DFT results

DD-r²SCAN predicts that an yttrium-for-tin substitution (Y_Sn) in rutile SnO2 (μ_tot(q = 0) = 1 μB, μ_tot(q = -1) = 0 μB) has a transition level above valence band (0/-1) of 1.19 eV and a transition level below conduction band (0/-1) of 2.80 eV.
HSE06 on r²SCAN geometries predicts that an O atom (bonded to 2 In and 2 Zn; 3.14 Å from the defect) at an O vacancy holding one H (charge +1; as H on metal; the missing O was bonded to 3 In and 1 Zn; nearest metals In at 2.0 Å, In at 2.3 Å, Zn at 2.6 Å, In at 2.7 Å and In at 3.6 Å) in amorphous indium zinc oxide with an atomic In:Zn ratio of 1:3 (remark: such values missed their lab check; a learned potential made the glass) has a quadrupole coupling C_Q of ¹⁷O of 2.79 MHz.
ωB97M-V/SMD//B3LYP-D4 predicts that the aqueous cleavage of the Si-O bond of Si(OH)3-OSi(NH2)3 (a cluster model of silicon oxynitride) by HF with H3O⁺ (3 further explicit waters, etchant at 1 mol/L, its parts already together, associative path) (remark: this method missed its lab check) has a Gibbs energy of the reactant complex relative to the separated reactants (25 °C) of -35.0 kJ/mol, a Gibbs energy of the first transition state relative to the separated reactants (Si-F forms, 25 °C) of -5.1 kJ/mol, a Gibbs energy of the intermediate relative to the separated reactants (adduct, 25 °C) of -37.3 kJ/mol, a Gibbs energy of the second transition state relative to the separated reactants (Si-O breaks and H transfer, 25 °C) of -12.0 kJ/mol and a Gibbs energy of the product complex relative to the separated reactants (25 °C) of -48.0 kJ/mol.
r²SCAN+rVV10 gives one Ar atom in glassy GeSe (at one cell's bottleneck, in a ring of 8 Ge and 5 Se atoms, centred 1.97 Å from the nearest atom of the undisturbed glass, closest contact Ar to Se 2.93 Å) (remark: not checked against measurements; a learned potential made the glass; the top is approximate, as no saddle converged) a barrier to permeation (highest point of the easiest path through the glass, relative to the free gas) of 1.53 eV, a barrier to diffusion (highest point of the easiest path through the glass, relative to the lowest site) of 1.72 eV and a zero-point correction to the barrier to permeation of 0.02 eV.
DFT-r2SCAN predicts that a zinc-for-silicon substitution (Zn_Si) in RuSi in Pm-3m, cubic (remark: not checked against measurements; may not be converged with the cell's size) has a solution energy (against bulk Zn and bulk Si) of 0.06 eV.
DFT-HSE06 predicts that H interstitial close to the Si(001)/HfSiO4 interface (0.1 Å into the Si from interface 1, the upper (001) face of Si against HfSiO4, bonded to 1 O at charge +1, bonded to 1 Si at charge -1) (remark: one site in one model; includes a wider rearrangement of the stack; not converged with the cell's size; its depth differs with its charge; this method missed its lab check; includes rebonding) has a mass-weighted displacement ΔQ between the charge states (+1/-1) of 12.1 amu^½ Å.
rev-vdW-DF2 predicts that an ordered monolayer of the carboxylic acid C5H10O2 (R-COOH → RCOO* + ½ H2, R = butyl) on bare Ni(111) surface (molecules packed at 5.5 per nm², 2 to a cell) (remark: this kind of calculation missed its lab check) has a monolayer thickness (from the uncoated surface's top atom to the molecules', not counting H) of 7.3 Å.
LAK with a full core hole on r²SCAN geometries gives the mean spectrum of 64 random O atoms in amorphous indium gallium oxide with an atomic In:Ga ratio of 1:1 (defects: none, broadening: 1 eV, energy calibration: ZnO peak (expt.)) (remark: such values missed their lab check; a learned potential made the glass) an onset of the O K-edge absorption (where the cross-section reaches 0.25 Mb) of 531.95 eV, a centroid of the O K-edge absorption (over 528 to 548 eV) of 538.52 eV, a peak energy of the O K-edge absorption (1st of 2 peaks) of 534.3 eV and a peak energy of the O K-edge absorption (2nd of 2 peaks) of 538.0 eV.
transition-state theory on ωB97M-V//r²SCAN+rVV10 gives the ligand transfer F* + AlCl(CH3)2 → CH3* + AlFCl(CH3), which hands CH3 to a top Ba atom (originally bonded to 7 F) on BaF2 surface with (111) orientation (1.48 nm^2 surface supercell) (remark: r2SCAN+rVV10 missed its lab check on barriers; a higher saddle may lie on the way; a lower path may exist; the products lie above the transition state) a log10 of the rate constant of crossing the barrier in s⁻¹ (from the adsorbed state, 150 °C) of -19.0, a log10 of the rate constant of crossing the barrier in s⁻¹ (from the adsorbed state, 250 °C) of -12.8 and a log10 of the rate constant of crossing the barrier in s⁻¹ (from the adsorbed state, 350 °C) of -8.7.
RPBE + defect scattering theory gives a carbon interstitial adjacent to a silver vacancy (C_i–V_Ag) in Ag in Fm-3m, cubic a residual resistivity in the dilute limit of 10.5 μΩ cm per at.%.
DFT-r2SCAN gives a scandium-for-molybdenum substitution (Sc_Mo) in Mo2C in Pbcn, orthorhombic a Bader charge of Sc of 1.54 e, a magnetic moment of Sc of 0 μB, a relaxation volume of 3.4 Å³ and a shortest Sc-C distance of 2.18 Å.
HSE06 on r²SCAN geometries gives GaN:Hf (P63mc, [Hf] = 2.7×10²¹ cm⁻³, 6.25% of Ga sites) (periodic charge-neutral doping, pristine r2SCAN lattice constants, SOC not included) (remark: not checked against measurements) a Fermi level above the conduction band edge (undoped host with as many electrons in rigid bands) of 1.897 eV and a density of states at the Fermi level (undoped host with as many electrons in rigid bands) of 3.6e+21 per eV per cm³.
r²SCAN ΔSCF on r²SCAN+rVV10 geometries gives an Al atom (in AlCl2; bonded to 2 Cl, and to 2 O of the surface) of the adsorbed product of the step O-H* + AlCl3 → O-AlCl2* + HCl on hydroxylated hexagonal La2O3(0001) (10.0 OH/nm²) (areal coverage of 0.83 per square nanometer) (remark: not checked against measurements; one of several forms of this termination; the surface is metastable, as it has a lower form; the product may have lower forms; a little less sure, as it converged slowly) a core-level Al 2p3/2 binding-energy shift (relative to Al bonded to 3 Cl in gaseous AlCl3) of -4.78 eV and a final-state (screening) part of the Al 2p3/2 shift (relative to Al bonded to 3 Cl in gaseous AlCl3) of -1.14 eV.
PBEsol on rescaled r²SCAN geometries gives an unsupported 0.42-nm-thick nanosheet with (11-20) faces, made of Pd2Al3 in P-3m1, trigonal (2-layer slab at 300 K, current in the [1-100] direction) (remark: not checked against measurements) a ballistic conductance per width (Fermi level shifted by -0.2 eV) of 5.40 G₀/nm, a ballistic conductance per width (Fermi level shifted by -0.1 eV) of 5.89 G₀/nm, a ballistic conductance per width (Fermi level shifted by +0.1 eV) of 4.86 G₀/nm and a ballistic conductance per width (Fermi level shifted by +0.2 eV) of 4.14 G₀/nm.
ωB97X-D3(BJ) predicts that the gas-phase ligand exchange Ta(C2H5)(CH3)3Cl + Zn(C2H5)2 → Ta(C2H5)2(CH3)3 + Zn(C2H5)Cl has a Ta-C distance (new bond in the first product) of 2.19 Å, a Ta-C Mayer bond order (new bond in the first product) of 0.99, a Hirshfeld charge on the Ta in the first product of 0.62 e, a Zn-Cl distance (new bond in the second product) of 2.11 Å, a Zn-Cl Mayer bond order (new bond in the second product) of 1.02 and a Hirshfeld charge on the Zn in the second product of 0.50 e.
DFT-r2SCAN gives an In atom (bonded to 6 O; 2.13 Å from the defect) at an O vacancy (charge +2; the missing O was bonded to 1 In, 1 Ga and 1 Zn; nearest metals In at 2.1 Å, Ga at 2.4 Å, Zn at 2.7 Å, Ga at 3.6 Å and Ga at 3.7 Å) in amorphous InGaZnO4 (cooled at 3 K/ps) (remark: not checked against measurements; a learned potential made the glass; includes a lasting rearrangement of the glass; without the cell's charged background, about 0.2 eV higher per unit of positive charge; with the core hole its sign may differ) an initial-state In 1s binding-energy shift (relative to its element's mean in the defect-free film) of 0.76 eV and an initial-state In 1s binding-energy shift (relative to the same atom without the defect) of 0.64 eV.
optB88-vdW//rev-vdW-DF2 gives the reaction Cu(P(CH3)3)(acac)(g) + 2.806 Al(CH3)3(g) → CuAl2(s) + 0.8056 Al(acac)(CH3)2(g) + P(CH3)3(g) + 0.4861 CH2CCHCCH(g) + 7/18 CO(g) + 119/24 CH4(g) (acac: acetylacetonate) (remark: this method missed its lab check, putting depositions too far uphill) an electronic reaction energy of -2.12 eV, a reaction free energy with each gas at 1 bar (200 °C) of -3.83 eV, a reaction free energy with each gas at 1 bar (300 °C) of -4.17 eV and a reaction free energy with each gas at 1 bar (400 °C) of -4.50 eV.
PBE0-D3(BJ)//ωB97X-D3(BJ) gives the reactant complex of the gas-phase abstraction Ta(CH3)3Cl2 + NH2 → Ta(CH2)(CH3)2Cl2 + NH3 (doublet) (remark: not checked against measurements) an enthalpy at 298 K relative to the separated reactants of -105.4 kJ/mol.
r²SCAN+rVV10 gives ZrO2 in the tetragonal P42/nmc structure with Al replacing 6.25% of the cations and Cl replacing 3.12% of the anions (no applied stress, one SQS realization with cell contents Zr30Al2O62Cl2) (remark: not checked against measurements) a mean optical permittivity of 4.99.
ωB97M-V/SMD//B3LYP-D4 gives Si–Ge oxidation by ClO⁻(aq) in SiGe modeled as the SiH2(OH)-GeH3 cluster (one-step oxidation, [etchant] = 1 M, 3 extra explicit H2O) (remark: this method missed its lab check) an electronic energy of the reactant complex relative to the separated reactants of -45.7 kJ/mol, an electronic energy of the transition state relative to the separated reactants (Si-O forms, Ge-O forms, Si-Ge breaks and O-Cl breaks) of -36.3 kJ/mol and an electronic energy of the product complex relative to the separated reactants of -503.3 kJ/mol.
DFT-r2SCAN gives a Ga atom (bonded to 5 O at 1.86 to 2.04 Å) in amorphous gallium zinc oxide with an atomic Ga:Zn ratio of 1:1 (sample 7, generated by quenching, no defect introduced) (remark: such values missed their lab check; a learned potential made the glass) a quadrupole coupling C_Q of ⁷¹Ga of -11.8 MHz and a field-gradient asymmetry η of 0.75.
DFT-r2SCAN gives a nitrogen-for-oxygen substitution adjacent to a vacancy on the scandium sublattice (N_O–V_Sc) in cubic Sc2O3 (net charge +2, at the Sc lattice position having 6 O atoms 2.08 to 2.16 Å away) (remark: such values missed their lab check) an initial-state O 1s binding-energy shift from the perfect crystal (one atom 1.9 Å from the defect's centre) of 4.16 eV, an initial-state O 1s binding-energy shift from the perfect crystal (one atom 2.0 Å from the defect's centre) of 4.18 eV, an initial-state O 1s binding-energy shift from the perfect crystal (one atom 2.4 Å from the defect's centre) of -0.09 eV, an initial-state O 1s binding-energy shift from the perfect crystal (one atom 2.5 Å from the defect's centre) of -0.01 eV, an initial-state O 1s binding-energy shift from the perfect crystal (one atom 3.1 Å from the defect's centre) of 0.80 eV and an initial-state O 1s binding-energy shift from the perfect crystal (one atom 3.2 Å from the defect's centre) of -0.44 eV.
one-shot HSE06 on r²SCAN+rVV10 orbitals and geometries gives a free-standing (011) film of 6 cation layers cut from polar orthorhombic (Pca21) ZrO2 (polar axis c, with 3 H2O taken up on each face and 1 × (H⁺ taken off on the positive face and H⁺ added on the negative face) per 38 Å² cell) (remark: not checked against measurements; the bare film is only metastable) an energy change from the bare film (per cell, taking up H2O, negative if favorable) of -8.103 eV.
r²SCAN+rVV10 gives the reaction SiH4(g) → SiH3* + H* (dissociative adsorption; SiH3 goes to the P atom and H to the In atom) at two top atoms that face each other across a trough (bare In and bare P) on pristine InP(110) (slab area 1.47 nm² per cell) (remark: not checked against measurements) an adsorption energy before reaction (negative if bound) of -0.36 eV and a reaction energy (from the separated reactants to the product) of -0.34 eV.
DFT-r2SCAN predicts that a Ga atom (bonded to 5 O; 3.68 Å from the defect) at an O vacancy (charge 0; the missing O was bonded to 1 In and 2 Ga; nearest metals Ga at 1.5 Å, In at 1.5 Å, Ga at 2.5 Å, Ga at 3.3 Å and In at 3.4 Å) in amorphous indium gallium oxide with an atomic In:Ga ratio of 1:2 (remark: such values missed their lab check; a learned potential made the glass) has a quadrupole coupling C_Q of ⁷¹Ga of 10.6 MHz and a field-gradient asymmetry η of 0.47.
r²SCAN on r²SCAN+rVV10 geometries gives a C atom (bonded to 2 H, O and C) of intact adsorbed EtOH on chlorinated rutile TiO2(110), with 2.6 terminal Cl and 2.6 bridging Cl per nm² (coverage 0.87 per nm²) a Bader charge of C (ground state) of 0.43 e, a Bader charge of C (with the core hole, counting its charge) of -0.57 e and an adsorbate's gain of Bader electrons with the core hole (which overstates the charge transfer) of 0.16.
PW6B95-D3(BJ)//ωB97X-D3(BJ) predicts that the gas-phase abstraction Ru(C6H6)(chd) + Br → Ru(cyclo[CH2CHCHCHCHCH])(C6H6) + HBr (chd: 1,3-cyclohexadiene) (remark: the same calculation in ωB97M-V missed its lab check on transition metals' reaction enthalpies) has a reaction enthalpy at 298 K of -15.0 kJ/mol.
r²SCAN + T-matrix and Boltzmann transport gives a substitutional magnesium impurity (Mg_C) in cubic diamond (C) (neutral defect with 2 unpaired electrons, concentration 1 × 10²⁰ cm⁻³) (remark: this method missed its lab check; leaves out scattering by the defect's spin or reorientation; rough, as its spin state depends on the k-points; rough, as a distortion around the defect is nearly unstable; sensitive to a small gap between the defect's levels) a lattice thermal conductivity at 300 K (free paths limited by boundaries to 20 nm) of 54.8 W/(m K), a lattice thermal conductivity at 300 K (free paths limited by boundaries to 100 nm) of 122 W/(m K) and a lattice thermal conductivity at 300 K (free paths limited by boundaries to 1000 nm) of 189 W/(m K).
B2GP-PLYP-D3(BJ)//ωB97X-D3(BJ) predicts that the gas-phase ion-pair formation e⁻ + YH(NEtMe)2 → Y(NEtMe)2⁺ (rearranged) + H⁻ + e⁻ (remark: not checked against measurements) has a thermochemical threshold energy at 0 K of 7.26 eV.
r²SCAN+rVV10 with PBEsol's Born charges and ε∞ gives perovskite BaTiO3 with 2 substitutional Er_Ti and 1 V_O in 8 formula units (most favorable arrangement found, cell and ions relaxed, space group P1, pseudo-cubic axes with a ≤ b ≤ c, monodomain fixed-strain response at 0 K) (remark: this method missed its lab check) a mean static permittivity of 26.0, a static permittivity along a of 25.7, a static permittivity along b of 25.7 and a static permittivity along c of 26.5.
ωB97M-V/C-PCM//B3LYP-D4 gives the aqueous cleavage of the Si-N bond of SiF3-NHSi(CH3)3 (a cluster model of SiCN) by acid hydrolysis with H3O⁺ (3 further explicit waters, etchant at 1 mol/L, associative path) (remark: this method missed its lab check; probably too high, as the hydronium must stay beside the bond) a Gibbs energy of the product complex relative to the separated reactants (25 °C) of -34.4 kJ/mol.
ωB97M-V//r²SCAN+rVV10 gives the reaction ZnCl2* → Zn vacancy + ZnCl2(g) at a top Zn atom (originally bonded to 5 F) on ZnF2 surface with (101) orientation (1.32 nm^2 surface supercell) (remark: not checked against measurements; a state may be metastable) a desorption energy of the etch product of 2.93 eV.